{"compound": "α-Al2O3", "space_group": "R-3c", "system": "Hf on Al's site next to Hf on Al's site, in its lowest form at each charge", "method": "DD-r²SCAN", "remark": "the supercell may bias an open shell's anisotropy; not checked against measurements", "lowest principal value of the force dipole tensor at defect charge q = +1, Fermi level at the top of the valence band (positive when it dilates the crystal) [eV]": 33.4, "middle principal elastic dipole moment at charge +1, Fermi level at VBM (sign convention: positive expands the crystal) [eV]": 38.3, "maximum eigenvalue of the elastic dipole tensor P_ij for q = +1 and E_F = E_VBM (positive = expansive) [eV]": 38.3}
{"compound": "amorphous mixed oxide of indium, gallium and zinc in the atomic proportions 2:1:3", "system": "O atom (bonded to 2 In and 1 Zn; 3.80 Å from the defect) at interstitial H (charge +1; as a hydroxyl; nearest metals In at 2.5 Å, Zn at 2.6 Å, In at 2.6 Å, Zn at 2.7 Å and Zn at 2.8 Å)", "method": "LAK on r²SCAN geometries", "remark": "such values missed their lab check; a learned potential made the glass", "nuclear quadrupole coupling constant C_Q of ¹⁷O [MHz]": 5.30}
{"compound": "bare monoclinic HfO2(-111)", "system": "surface O atom (bonded to 2 Hf, and to C of the adsorbate; level with the adsorbate-free surface's top heavy atom) beside intact adsorbed acetone, coverage 0.76 per nm²", "method": "r²SCAN ΔSCF on r²SCAN+rVV10 geometries", "remark": "its lab check passed, but had no case like this; a bond of the surface opens", "O 1s core-level binding energy (CLBE, from the surface's pre-adsorption vacuum level, aligned to one measured peak) [eV]": 536.53, "O 1s chemical shift referenced to the substrate's own O 1s line [eV]": 1.05, "initial-state O 1s chemical shift referenced to the substrate signal [eV]": 0.61, "ΔBE_final(O 1s) vs. substrate peak [eV]": 0.44}
{"compound": "gaseous Cu(OH)2", "system": "name: dihydroxocopper", "method": "G0W0@ωB97X-D3(BJ)//ωB97X-D3(BJ)", "remark": "not checked against measurements", "binding energy of occupied level 7, counted from the highest, with levels of like energy grouped [eV]": 12.2, "binding energy of occupied level 8, counted from the highest, with levels of like energy grouped [eV]": 12.6, "binding energy of occupied level 9, counted from the highest, with levels of like energy grouped [eV]": 13.1, "binding energy of occupied level 10, counted from the highest, with levels of like energy grouped [eV]": 13.7, "binding energy of occupied level 11, counted from the highest, with levels of like energy grouped [eV]": 14.2, "binding energy of occupied level 12, counted from the highest, with levels of like energy grouped [eV]": 14.6}
{"compound": "SiO2/4H-SiC stack with (0001) and (000-1) interfaces", "system": "O atom (bonded to 2 Si at 1.59 to 1.64 Å with an angle of 168°; 2.8 Å from the defect's centre; 2.6 Å into the amorphous SiO2 from the interface at the Si face (0001) of 4H-SiC) at a Si dangling bond (backed by three C) with added SH (charge 0; 0.8 Å into the amorphous SiO2 from the interface at the Si face (0001) of 4H-SiC) in a stack", "method": "r²SCAN ΔSCF on HSE06 geometries", "remark": "atoms' shifts narrowly missed their lab check; one small model of the interface", "O 1s binding energy shift with respect to the same atom without the defect [eV]": -0.78}
{"compound": "(101) face of α-cristobalite (SiO2) bearing 4.9 single silanols (≡Si–OH) per square nanometre", "system": "reaction O-Al(OMe)2* + H2O → O-Al(OH)(OMe)* + MeOH (co-reactant's ligand exchange; following O-H* + Al(OMe)3 → O-Al(OMe)2* + MeOH; the grafted Al is bonded to one O and one OH of the surface), in-plane supercell area of 1.63 nm²", "method": "r²SCAN+rVV10", "remark": "this method missed its lab check on barriers", "barrier height ΔE‡ referenced to the adsorbed reactant state [eV]": 0.36, "E(TS) − E(separated reactants) [eV]": -0.72, "backward activation energy from the adsorbed product complex [eV]": 0.10}
{"compound": "Rh", "space_group": "Fm-3m", "system": "[1-12]-oriented step edge on the (110) face, vicinal (7 5 -1), 6.5 Å terraces, step height 1 ML, no reconstruction, Rh site with CN = 6 for r_cut = 3.20 Å", "method": "PBEsol", "displacement Δz from the ideal bulk site along the outward normal of the vicinal surface [Å]": -0.17, "mean bond-length relaxation (d − d_bulk)/d_bulk [%]": -3.0, "ε_d − E_F (occupied states only) [eV]": -2.24}
{"compound": "ZrHfO4", "space_group": "Pc", "system": "defect pair of La at the Hf position and a missing O atom (LaHf–VO), chemically ordered alloy, most stable configuration at every charge state", "method": "DD-r²SCAN", "remark": "not checked against measurements", "Ω_rel for q = -1 with E_F at the valence-band maximum [Å^3]": 10.4, "relaxation volume (charge state -1, electron reservoir at the CBM) [Å^3]": 8.3, "sensitivity of the defect formation energy to biaxial tensile strain in the (001) plane, charge state -1, electron chemical potential at the VBM [meV/%]": -193, "rate of change of formation energy with axial tensile strain, stress applied along [100] only, charge -1, electron chemical potential at the valence band maximum [meV/%]": -35}